Simulation summary

Compound	Case	Functional	Result
second transition state in the aqueous cleavage of the Si-N bond of Si(NH2)2(OH)-NHSiH3 (a cluster model of silicon nitride) by two HF	3 further explicit waters, etchant at 1 mol/L, its parts already together, associative path; at this point: 3 H transfers	ωB97M-V/SMD//B3LYP-D4	bond order (Wiberg) of the Si–N linkage to the departing fragment 0.76; net atomic charge of the silicon centre from intrinsic atomic orbitals 1.82 e; IAO charge on the leaving N -1.19 e
fifth intermediate in the aqueous cleavage of the Si-N bond of Si(NH2)2F-NH2 (a cluster model of silicon nitride) by water (helped by H3PO4)	3 further explicit waters, etchant at 1 mol/L, associative path; at this point: adduct	ωB97M-V/SMD//B3LYP-D4	bond order (Wiberg) of the Si–N linkage to the departing fragment 0.46; net atomic charge of the silicon centre from intrinsic atomic orbitals 1.82 e; IAO charge on the leaving N -0.76 e
the first intermediate in the aqueous cleavage of the Si-N bond of Si(OH)2-NH in the ring Si(OH)2NH(SiH2NH)3 (a cluster model of silicon nitride) by water	3 further explicit waters, in pure water, associative path; at this point: adduct	ωB97M-V/SMD//B3LYP-D4	bond order (Wiberg) of the Si–N linkage to the departing fragment 0.73; net atomic charge of the silicon centre from intrinsic atomic orbitals 1.79 e; IAO charge on the leaving N -1.18 e
third transition state in the aqueous cleavage of the Si-N bond of Si(NH2)3-NHCH3 (a cluster model of SiCN) by HF with H3O⁺	3 further explicit waters, etchant at 1 mol/L, its parts already together, associative path; at this point: 2 H transfers	ωB97M-V/SMD//B3LYP-D4	bond order (Wiberg) of the Si–N linkage to the departing fragment 0.47; net atomic charge of the silicon centre from intrinsic atomic orbitals 1.75 e; IAO charge on the leaving N -0.63 e
fifth transition state in the aqueous cleavage of the Si-N bond of Si(NHSiH3)(NH2)2-NHSiH3 (a cluster model of silicon nitride) by acid hydrolysis with H3O⁺	3 further explicit waters, etchant at 1 mol/L, associative path; at this point: Si-N breaks	ωB97M-V/SMD//B3LYP-D4	bond order (Wiberg) of the Si–N linkage to the departing fragment 0.18; net atomic charge of the silicon centre from intrinsic atomic orbitals 1.78 e; IAO charge on the leaving N -0.98 e
transition state in the aqueous cleavage of the Si-N bond of Si(NHSiH3)2(OH)-NHSiH3 (a cluster model of silicon nitride) by water	3 further explicit waters, in pure water, direct path with no adduct; at this point: Si-O forms, Si-N breaks and 3 H transfers	ωB97M-V/SMD//B3LYP-D4	bond order (Wiberg) of the Si–N linkage to the departing fragment 0.20; net atomic charge of the silicon centre from intrinsic atomic orbitals 1.76 e; IAO charge on the leaving N -0.97 e; Si-O WBO (bond being formed) 0.39
TS3 for NH$_3$-assisted Si–N hydrolysis of Si(NHSiH$_3$)$_2$(OH)-NHSiH$_3$ (Si3N4 cluster model) in water	3 further explicit waters, etchant at 1 mol/L, associative path; at this point: H transfer	ωB97M-V/SMD//B3LYP-D4	bond order (Wiberg) of the Si–N linkage to the departing fragment 0.56; net atomic charge of the silicon centre from intrinsic atomic orbitals 1.74 e; IAO charge on the leaving N -1.03 e
fifth intermediate in the aqueous cleavage of the Si-N bond of Si(NH2)2F-N(SiH3)2 (a cluster model of silicon nitride) by water	3 further explicit waters, in pure water, associative path; at this point: adduct	ωB97M-V/SMD//B3LYP-D4	bond order (Wiberg) of the Si–N linkage to the departing fragment 0.46; net atomic charge of the silicon centre from intrinsic atomic orbitals 1.80 e; IAO charge on the leaving N -1.13 e
first TS on the Si–N cleavage pathway for water attack on the SiCN model cluster Si(NH$_2$)$_3$-N(CH$_3$)SiH$_3$ in aqueous solution	3 further explicit waters, in pure water, associative path; at this point: Si-O forms	ωB97M-V/SMD//B3LYP-D4	bond order (Wiberg) of the Si–N linkage to the departing fragment 0.75; net atomic charge of the silicon centre from intrinsic atomic orbitals 1.73 e; IAO charge on the leaving N -1.02 e; Si-O WBO (bond being formed) 0.14
first transition state in the aqueous cleavage of the Si-N bond of Si(NHSiH3)2(OH)-NHSiH3 (a cluster model of silicon nitride) by HF with acetic acid	3 further explicit waters, etchant at 1 mol/L, its parts already together, associative path; at this point: Si-F forms	ωB97M-V/SMD//B3LYP-D4	bond order (Wiberg) of the Si–N linkage to the departing fragment 0.55; net atomic charge of the silicon centre from intrinsic atomic orbitals 1.80 e; IAO charge on the leaving N -0.96 e; Si-F WBO (bond being formed) 0.12
aqueous Si(NH2)-NH at a corner of the cage Si4(NH)6, whose other corners bear H	before any attack on the bond shown by the dash	ωB97M-V/SMD//B3LYP-D4	bond order (Wiberg) of the Si–N linkage to the departing fragment 0.74; net atomic charge of the silicon centre from intrinsic atomic orbitals 1.72 e; IAO charge on the leaving N -1.20 e; highest occupied orbital eigenvalue ε$_H$ -9.176 eV; LUMO energy level (E$_{LUMO}$, potentially a diffuse state) 0.731 eV
first intermediate in the aqueous cleavage of the Si-N bond of Si(NH2)2(OH)-NHSiH3 (a cluster model of silicon nitride) by acid hydrolysis with H3O⁺	no further explicit waters, etchant at 1 mol/L, associative path; at this point: adduct	ωB97M-V/SMD//B3LYP-D4	bond order (Wiberg) of the Si–N linkage to the departing fragment 0.78; net atomic charge of the silicon centre from intrinsic atomic orbitals 1.81 e; IAO charge on the leaving N -1.19 e
second transition state in the aqueous cleavage of the Si-N bond of Si(NH2)(OH)2-NHSiH3 (a cluster model of silicon nitride) by acid hydrolysis with H3O⁺	3 further explicit waters, etchant at 1 mol/L, associative path; at this point: H transfer	ωB97M-V/SMD//B3LYP-D4	bond order (Wiberg) of the Si–N linkage to the departing fragment 0.77; net atomic charge of the silicon centre from intrinsic atomic orbitals 1.82 e; IAO charge on the leaving N -1.19 e
second intermediate in the aqueous cleavage of the Si-N bond of Si(OH)3-NH2 (a cluster model of silicon nitride) by F⁻	4 further explicit waters, etchant at 1 mol/L, associative path; at this point: adduct	ωB97M-V/SMD//B3LYP-D4	bond order (Wiberg) of the Si–N linkage to the departing fragment 0.42; net atomic charge of the silicon centre from intrinsic atomic orbitals 1.89 e; IAO charge on the leaving N -0.77 e; WBI of the newly formed Si–F bond 0.50
intermediate in the aqueous cleavage of the Si-N bond of Si(OH)3-NH2 (a cluster model of silicon nitride) by H2F3⁻	3 further explicit waters, etchant at 1 mol/L, associative path; at this point: adduct	ωB97M-V/SMD//B3LYP-D4	bond order (Wiberg) of the Si–N linkage to the departing fragment 0.42; net atomic charge of the silicon centre from intrinsic atomic orbitals 1.90 e; IAO charge on the leaving N -0.77 e; WBI of the newly formed Si–F bond 0.50
the first intermediate in the aqueous cleavage of the Si-N bond of Si(OH)3-NHSi(OH)3 (a cluster model of silicon nitride) by F⁻	3 further explicit waters, etchant at 1 mol/L, associative path; at this point: adduct	ωB97M-V/SMD//B3LYP-D4	bond order (Wiberg) of the Si–N linkage to the departing fragment 0.72; net atomic charge of the silicon centre from intrinsic atomic orbitals 1.86 e; IAO charge on the leaving N -1.22 e; WBI of the newly formed Si–F bond 0.42
second intermediate in the aqueous cleavage of the Si-N bond of Si(NH2)2F-NHSiH3 (a cluster model of silicon nitride) by water	6 further explicit waters, in pure water, associative path; at this point: adduct	ωB97M-V/SMD//B3LYP-D4	bond order (Wiberg) of the Si–N linkage to the departing fragment 0.79; net atomic charge of the silicon centre from intrinsic atomic orbitals 1.81 e; IAO charge on the leaving N -1.18 e; WBI of the newly formed Si–O bond 0.42
first transition state in the aqueous cleavage of the Si-N bond of Si(NH2)3-N(SiH3)2 (a cluster model of silicon nitride) by F⁻	3 further explicit waters, etchant at 1 mol/L, associative path; at this point: Si-F forms	ωB97M-V/SMD//B3LYP-D4	bond order (Wiberg) of the Si–N linkage to the departing fragment 0.68; net atomic charge of the silicon centre from intrinsic atomic orbitals 1.71 e; IAO charge on the leaving N -1.32 e; Si-F WBO (bond being formed) 0.22
first intermediate in the aqueous cleavage of the Si-N bond of Si(NHSiH3)(NH2)2-NH2 (a cluster model of silicon nitride) by F⁻	3 further explicit waters, etchant at 1 mol/L, associative path; at this point: adduct	ωB97M-V/SMD//B3LYP-D4	bond order (Wiberg) of the Si–N linkage to the departing fragment 0.61; net atomic charge of the silicon centre from intrinsic atomic orbitals 1.74 e; IAO charge on the leaving N -1.01 e; WBI of the newly formed Si–F bond 0.40
first transition state in the aqueous cleavage of the Si-N bond of Si(NHSiH3)2(NH2)-NH2 (a cluster model of silicon nitride) by HF with H3O⁺	3 further explicit waters, etchant at 1 mol/L, its parts already together, associative path; at this point: Si-F forms and 2 H transfers	ωB97M-V/SMD//B3LYP-D4	bond order (Wiberg) of the Si–N linkage to the departing fragment 0.51; net atomic charge of the silicon centre from intrinsic atomic orbitals 1.75 e; IAO charge on the leaving N -0.77 e; Si-F WBO (bond being formed) 0.14
TS2 of the aqueous SiF$_3$-N(SiH$_3$)$_2$ + H2O reaction assisted by H$_2$SO$_4$ (Si–N cleavage, cluster model of SiN_x)	3 further explicit waters, etchant at 1 mol/L, its parts already together, associative path; at this point: H transfer	ωB97M-V/SMD//B3LYP-D4	bond order (Wiberg) of the Si–N linkage to the departing fragment 0.61; net atomic charge of the silicon centre from intrinsic atomic orbitals 1.97 e; IAO charge on the leaving N -1.22 e
first intermediate in the aqueous cleavage of the Si-N bond of Si(NH2)2(OH)-NHSiH3 (a cluster model of silicon nitride) by water (helped by F⁻)	3 further explicit waters, etchant at 1 mol/L, associative path; at this point: adduct	ωB97M-V/SMD//B3LYP-D4	bond order (Wiberg) of the Si–N linkage to the departing fragment 0.73; net atomic charge of the silicon centre from intrinsic atomic orbitals 1.72 e; IAO charge on the leaving N -1.19 e
third transition state in the aqueous cleavage of the Si-N bond of Si(OH)-NH at a corner of the cage Si4(NH)6, whose other corners bear H (a cluster model of silicon nitride) by water (helped by H3PO4)	3 further explicit waters, etchant at 1 mol/L, associative path; at this point: Si-O forms	ωB97M-V/SMD//B3LYP-D4	bond order (Wiberg) of the Si–N linkage to the departing fragment 0.52; net atomic charge of the silicon centre from intrinsic atomic orbitals 1.76 e; IAO charge on the leaving N -0.96 e; Si-O WBO (bond being formed) 0.07
first intermediate in the HF-assisted hydrolysis of the Si-N bond of the silicon nitride cluster model Si(NH$_2$)$_2$(OH)-NHSiH$_3$ in aqueous solution	3 further explicit waters, etchant at 1 mol/L, associative path; at this point: adduct	ωB97M-V/SMD//B3LYP-D4	bond order (Wiberg) of the Si–N linkage to the departing fragment 0.73; net atomic charge of the silicon centre from intrinsic atomic orbitals 1.76 e; IAO charge on the leaving N -1.20 e
intermediate in the aqueous cleavage of the Si-N bond of Si(OH)3-N(SiH3)2 (a cluster model of silicon nitride) by OH⁻ with N(CH3)4⁺	3 further explicit waters, etchant at 1 mol/L, its parts already together, associative path; at this point: adduct	ωB97M-V/SMD//B3LYP-D4	bond order (Wiberg) of the Si–N linkage to the departing fragment 0.66; net atomic charge of the silicon centre from intrinsic atomic orbitals 1.82 e; IAO charge on the leaving N -1.33 e
second transition state in the aqueous cleavage of the Si-N bond of Si(NHSiH3)(OSiH3)(OH)-NHSiH3 (a cluster model of silicon oxynitride) by acid hydrolysis with H3O⁺	3 further explicit waters, etchant at 1 mol/L, associative path; at this point: H transfer	ωB97M-V/SMD//B3LYP-D4	bond order (Wiberg) of the Si–N linkage to the departing fragment 0.41; net atomic charge of the silicon centre from intrinsic atomic orbitals 1.81 e; IAO charge on the leaving N -0.93 e
first transition state in the aqueous cleavage of the Si-N bond of Si(OH)3-NHSiF3 (a cluster model of silicon nitride) by water	3 further explicit waters, in pure water, associative path; at this point: Si-O forms and 2 H transfers	ωB97M-V/SMD//B3LYP-D4	bond order (Wiberg) of the Si–N linkage to the departing fragment 0.57; net atomic charge of the silicon centre from intrinsic atomic orbitals 1.84 e; IAO charge on the leaving N -1.22 e; Si-O WBO (bond being formed) 0.53
first transition state in the aqueous cleavage of the Si-N bond of Si(NH2)3-NHBH2 (a cluster model of SiBN) by acid hydrolysis with H3O⁺	3 further explicit waters, etchant at 1 mol/L, associative path; at this point: Si-O forms	ωB97M-V/SMD//B3LYP-D4	bond order (Wiberg) of the Si–N linkage to the departing fragment 0.72; net atomic charge of the silicon centre from intrinsic atomic orbitals 1.77 e; IAO charge on the leaving N -0.95 e; Si-O WBO (bond being formed) 0.11
first activated complex formed as H$_3$PO$_4$ breaks the Si–N bond of Si(NH$_2$)$_2$F–NHSiH$_3$ (a cluster mimicking silicon nitride) in aqueous medium	3 further explicit waters, etchant at 1 mol/L, associative path; at this point: Si-O forms	ωB97M-V/SMD//B3LYP-D4	bond order (Wiberg) of the Si–N linkage to the departing fragment 0.83; net atomic charge of the silicon centre from intrinsic atomic orbitals 1.89 e; IAO charge on the leaving N -1.20 e; Si-O WBO (bond being formed) 0.07
first intermediate in the aqueous cleavage of the Si-N bond of Si(OSi(OH)3)(OH)2-NHSiH3 (a cluster model of nitride with silica on it) by HF2⁻	3 further explicit waters, etchant at 1 mol/L, associative path; at this point: adduct	ωB97M-V/SMD//B3LYP-D4	bond order (Wiberg) of the Si–N linkage to the departing fragment 0.72; net atomic charge of the silicon centre from intrinsic atomic orbitals 1.86 e; IAO charge on the leaving N -1.18 e; WBI of the newly formed Si–F bond 0.41
first intermediate in the aqueous cleavage of the Si-N bond of Si(NH2)2-NH in the ring Si(NH2)2NH(SiH2NH)2 (a cluster model of silicon nitride) by acid hydrolysis with H3O⁺	3 further explicit waters, etchant at 1 mol/L, associative path; at this point: adduct	ωB97M-V/SMD//B3LYP-D4	bond order (Wiberg) of the Si–N linkage to the departing fragment 0.70; net atomic charge of the silicon centre from intrinsic atomic orbitals 1.71 e; IAO charge on the leaving N -1.17 e; WBI of the newly formed Si–O bond 0.39
first transition state in SiCN etching by aqueous HF with H$_3$O⁺, modeled as Si-N bond breaking in the Si(OH)$_3$-NHCH$_3$ cluster	3 further explicit waters, etchant at 1 mol/L, its parts already together, associative path; at this point: Si-F forms and H transfer	ωB97M-V/SMD//B3LYP-D4	bond order (Wiberg) of the Si–N linkage to the departing fragment 0.50; net atomic charge of the silicon centre from intrinsic atomic orbitals 1.91 e; IAO charge on the leaving N -0.64 e; Si-F WBO (bond being formed) 0.16